amorphous Al2O3 carrying chemisorbed O-Co(C5H5)* (from CoCp2 + O-H*, CpH eliminated), 7.2 OH per nm², reaction Co(C5H5)* + H2 → CoH(C5H5)* + H* (with that H on an atom that held the fragment), 1.11 nm² surface unit cell | r2SCAN+rVV10 (remark: one patch of a glass that a learned potential made; the precursor's own reaction is doubtful; the product is barely a minimum; the reference surface isn't in its lowest form; the slab has a lower form) | final-state (FS) bond length of the new H–O bond 1.09 Å | final-state (FS) bond length of the new Co–H bond 1.53 Å
amorphous Ta2O5 with 4.7 OH per nm², carrying the product of O-H* + RuCpEt(CO)2 → O-Ru(C5H5)(CO)2* + C2H6, reaction Ru(C5H5)(CO)2* + H2 → RuH(C5H5)(CO)2* + H* (with that H on an atom that held the fragment, and then RuC7H6O2 leaves to the gas), 1.27 nm² cell | r2SCAN+rVV10 (remark: one patch of a glass that a learned potential made; the slab has a lower form) | final-state (FS) bond length of the new H–O bond 0.98 Å | final-state (FS) bond length of the new Ru–H bond 1.61 Å
amorphous WO3 with 4.1 OH per nm² (a model of tungsten's native oxide), carrying the product of Ru(PhEt)(Et-chd) → Ru(PhEt)* + Et-chd, reaction Ru(PhEt)* + H2 → RuH(PhEt)* + H* (with that H on an atom that held the fragment), 1.46 nm² surface unit cell | r2SCAN+rVV10 (remark: one patch of a glass that a learned potential made; the precursor's own reaction is doubtful) | final-state (FS) bond length of the new H–O bond 1.01 Å | final-state (FS) bond length of the new Ru–H bond 1.62 Å
Cu2O(100) with 5.6 μ-OH/nm² (a copper native-oxide model) bearing the O-MoO2Br* product of O-H* + MoO2Br2 → O-MoO2Br* + HBr, reaction MoO2Br* + H2 → MoHOBr(OH)*, 1.43 nm² surface unit cell | r2SCAN+rVV10 (remark: the path was followed in a higher electronic state) | final-state (FS) bond length of the new H–O bond 0.96 Å | final-state (FS) bond length of the new Mo–H bond 1.71 Å
amorphous MoO3 with 4.1 OH per nm² (a model of molybdenum's native oxide), carrying the product of Mo(cht)(CO)3 → Mo(cht)(CO)2* + CO, reaction Mo(cht)(CO)2* + H2 → MoH(cht)(CO)2* + H* (with that H on an atom that held the fragment), 1.46 nm² surface unit cell | r2SCAN+rVV10 (remark: one patch of a glass that a learned potential made; the precursor's own reaction is doubtful; the reference surface relaxed to a lower form; the surface rearranged as it relaxed) | final-state (FS) bond length of the new H–O bond 0.97 Å | final-state (FS) bond length of the new Mo–H bond 1.73 Å
disordered RuO2 adlayer on Ru(0001) with surface OH coverage of 3.8 per nm² (model of native RuOx on Ru), reaction hexyne → C6H9* + H* (by C-H scission; hexyne = 3-hexyne), 1.57 nm² surface unit cell | r2SCAN+rVV10 (remark: one patch of a glass that a learned potential made) | final-state (FS) bond length of the new H–O bond 0.98 Å
a-TiO2 with 4.1 OH nm⁻², bearing O-Ru(C5H5)(CO)2* from O-H* + CpRu(CO)2Et → O-Ru(C5H5)(CO)2* + C2H6, reaction Ru(C5H5)(CO)2* + H2 → RuH(C5H5)(CO)2* + H* (with that H on an atom that held the fragment), 1.46 nm² surface unit cell | r2SCAN+rVV10 (remark: a product has no bond to the surface, and might desorb; one patch of a glass that a learned potential made; other bonds change too) | final-state (FS) bond length of the new H–O bond 0.97 Å | final-state (FS) bond length of the new Ru–H bond 1.60 Å
non-crystalline HfO2 with 6.7 surface OH groups per square nanometer, reaction C2H5* + H2O → C2H6O + H* at a full inhibitor layer of iodoethane (bound by EtI → C2H5* + I*; 1.7 per nm²), 1.19 nm² surface unit cell | r2SCAN+rVV10 (remark: one patch of a glass that a learned potential made; other bonds change too) | length of the new H-O bond in the product (shorter of two) 0.96 Å | length of the new H-O bond in the product (longer of two) 0.97 Å
methylated amorphous SiO2 (a model of SiOCH), with 2.8 Si-CH3 and 1.4 OH per nm², carrying the product of O-H* + Mo(MeCp)(CO)2(NO) → O-Mo(CO)2(NO)* + MeCpH, reaction Mo(CO)2(NO)* + H2 → MoH(CO)2(NO)* + H* (with that H on an atom that held the fragment), 1.45 nm² cell | r2SCAN+rVV10 (remark: one patch of a glass that a learned potential made; the slab may have a lower form) | final-state (FS) bond length of the new H–O bond 0.96 Å | final-state (FS) bond length of the new Mo–H bond 1.80 Å
H-terminated Si(110) (one H per top-layer Si atom), reaction Si-H* + RuO4 → Si-(RuO4·H)*, 1.25 nm² surface unit cell | r2SCAN+rVV10 | final-state (FS) bond length of the new H–O bond 0.97 Å | final-state (FS) bond length of the new O–Si bond 1.68 Å
wurtzite CoO(0001) with 5.7 bridging OH per nm² (a model of cobalt's native oxide), carrying the product of MoO2Cl2 → MoO2Cl* + Cl*, reaction MoO2Cl* + H2 → MoHOCl(OH)*, 1.40 nm² surface unit cell | r2SCAN+rVV10 (remark: other bonds change too) | final-state (FS) bond length of the new H–O bond 0.98 Å | final-state (FS) bond length of the new Mo–H bond 1.71 Å
β-Si3N4(0001) with 6.0 OH and 6.0 NH per nm², carrying the product of O-H* + Mo(PhEt)2 → O-Mo(PhEt)(PhEt·H)*, reaction Mo(PhEt)(PhEt·H)* + H2 → MoH(PhEt)(PhEt·H)* + H* (with that H on an atom that held the fragment), 1.50 nm² surface unit cell | r2SCAN+rVV10 (remark: a product has no bond to the surface, and might desorb; other bonds change too; the reference surface relaxed to a lower form; the slab has a lower form; the surface rearranged as it relaxed) | final-state (FS) bond length of the new H–O bond 0.99 Å | final-state (FS) bond length of the new Mo–H bond 1.73 Å